First-principles data

r2SCAN+rVV10, from the optical spectrum gives monoclinic Pd7Se2 (P21/c, monoclinic) a conduction-electron plasma energy of 2.47 eV.
r2SCAN, from the optical spectrum gives InZr2Te4 (P2/m) a conduction-electron plasma energy of 2.61 eV.